First-principles data

compound & symmetry & system & functional & remark & ΔEf [eV] \\
\hline
cubic BaSrZrNbO₆ & F4̄3m, cubic & neutral antisite Zr on the Sr sublattice, 40-atom host supercell, chemical potentials taken from the elemental phases & optB88-vdW & doubtful: it includes the strain energy of another functional's geometry & 5.61 \\
GaAlN2 & P3m1 & neutral Ga interstitial, 36-atom cell, from the pure elements & PBE & - & 8.90 \\
tetragonal WSi₂ & - & neutral antisite Si on the W sublattice, W-rich limit, 27-atom supercell & r2SCAN & doubtful: it includes the strain energy of another functional's geometry & 5.76 \\
monoclinic GaAl₂As₃ & C2/m, monoclinic & neutral antisite As on the Al sublattice, 30-atom host supercell, chemical potentials taken from the elemental phases & PET-MAD-S 1.6 (machine-learned potential) & - & 0.82 \\